Computed values

* Hf₂TiZrO₈ (C222, No. 21), on the lattice of ZrTiGe2O8: r2SCAN mean distance to the nearest neighbour 1.908 Å, mean distance from the Hf site to its 6 nearest neighbours 1.990 Å
* CaHfPt2Sn (I-4m2), on the lattice of CaTiPt2Sn: r2SCAN mean distance to the nearest neighbour 2.728 Å, mean distance from the Hf site to its 8 nearest neighbours 2.825 Å
* Nb₂Hf₃Sc (P6̄2m, No. 189), on the lattice of ScHf3Zr2: r2SCAN mean distance to the nearest neighbour 3.135 Å, mean distance from the Nb site to its 12 nearest neighbours 3.173 Å
* GaAu₂CaGe (I4mm, No. 107), on the lattice of CaRh2GaGe: r2SCAN mean distance to the nearest neighbour 2.569 Å, mean distance from the Au site to its 4 nearest neighbours 2.519 Å
* CsO2F2 (C2/m), on the lattice of RbO2F2: PBEsol mean distance to the nearest neighbour 1.793 Å, mean distance from the Cs site to its 6 nearest neighbours 2.817 Å
* Cu₄SrSb₂ (R3̄m, No. 166), on the lattice of SrCu4As2: r2SCAN mean distance to the nearest neighbour 2.583 Å, mean distance from the Sb site to its 10 nearest neighbours 2.770 Å
* Ba3Sc2Cu2O5S2 (I4/mmm), -2.25% uniaxial strain along [001], other dimensions held: r2SCAN mean distance to the nearest neighbour 2.300 Å, shortest distance from Sc to its first shell of neighbours 1.971 Å, longest distance from Sc to its first shell of neighbours 2.085 Å
* SrCd2P2 (P-3m1), on the lattice of CaCd2P2: r2SCAN mean distance to the nearest neighbour 2.692 Å, mean distance from the Sr site to its 6 nearest neighbours 3.042 Å
* HfTiSi₂ (Pmc2₁, No. 26), on the lattice of TiNbSi2: r2SCAN mean distance to the nearest neighbour 2.484 Å, mean distance from the Hf site to its 7 nearest neighbours 2.642 Å
* ZnCd₂Mg₂Te₅ (R3m, No. 160), +1.12% shear strain between [0001] and [1-100]: PBEsol mean distance to the nearest neighbour 2.741 Å, shortest distance from Mg to its first shell of neighbours 2.769 Å, longest distance from Mg to its first shell of neighbours 2.797 Å
* SnPb₂STe₂ (P3m1, No. 156), +1.6% biaxial strain in the (0001) plane, other dimensions held: r2SCAN mean distance to the nearest neighbour 3.068 Å, shortest distance from Te to its first shell of neighbours 3.107 Å, longest distance from Te to its first shell of neighbours 3.419 Å
* AlCuPtNi (Pmmm, No. 47), on the lattice of AgPtCuAl: r2SCAN mean distance to the nearest neighbour 2.640 Å, mean distance from the Ni site to its 12 nearest neighbours 2.739 Å
* Ni₂RhMgC (P4/mmm, No. 123), on the lattice of MgCoNi2C: r2SCAN mean distance to the nearest neighbour 2.028 Å, mean distance from the Rh site to its 2 nearest neighbours 1.842 Å
* Si2N2O (Cmc21), +4.5% biaxial strain in the (001) plane, other dimensions held: r2SCAN mean distance to the nearest neighbour 1.697 Å, shortest distance from Si to its first shell of neighbours 1.665 Å, longest distance from Si to its first shell of neighbours 1.778 Å
* AuZr (Cmcm, No. 63), on the lattice of ZrRh: r2SCAN mean distance to the nearest neighbour 2.686 Å, mean distance from the Au site to its 11 nearest neighbours 2.880 Å
* FeB-type TiSi (Pnma), +3.38% shear strain between [100] and [010]: r2SCAN mean distance to the nearest neighbour 2.456 Å, shortest distance from Si to its first shell of neighbours 2.380 Å, longest distance from Si to its first shell of neighbours 2.753 Å
* Nb₅V₃ (P4/mmm, No. 123), on the lattice of V3Mo5: r2SCAN mean distance to the nearest neighbour 2.638 Å, mean distance from the Nb site to its 8 nearest neighbours 2.687 Å
* Ag2CdGeS4 (I-42m), +2% uniaxial strain along [100], other dimensions held: HSE06 mean distance to the nearest neighbour 2.369 Å, shortest distance from S to its first shell of neighbours 2.241 Å, longest distance from S to its first shell of neighbours 2.590 Å
* SnCdSe₂ (P4/mmm, No. 123), on the lattice of CdPbSe2: r2SCAN mean distance to the nearest neighbour 2.974 Å, mean distance from the Sn site to its 6 nearest neighbours 2.974 Å
* IrSc₂Mg (P4/mmm, No. 123), on the lattice of MgSc2Ni: PBEsol mean distance to the nearest neighbour 2.846 Å, mean distance from the Ir site to its 8 nearest neighbours 2.754 Å
* VHf₃N₄ (Pmmm, No. 47), on the lattice of Hf3TiN4: r2SCAN mean distance to the nearest neighbour 2.219 Å, mean distance from the V site to its 6 nearest neighbours 2.230 Å
* rutile OsO₂, +3.6% shear strain between [110] and [001]: r2SCAN mean distance to the nearest neighbour 1.947 Å, shortest distance from Os to its first shell of neighbours 1.946 Å, longest distance from Os to its first shell of neighbours 2.016 Å
* Mo₃ZrCN₃ (Amm2, No. 38), on the lattice of ZrNb3CN3: r2SCAN mean distance to the nearest neighbour 2.169 Å, mean distance from the Mo site to its 6 nearest neighbours 2.241 Å
* W₂V (I4/mmm, No. 139), +3% shear strain between [001] and [110]: r2SCAN mean distance to the nearest neighbour 2.637 Å, shortest distance from V to its first shell of neighbours 2.637 Å, longest distance from V to its first shell of neighbours 2.715 Å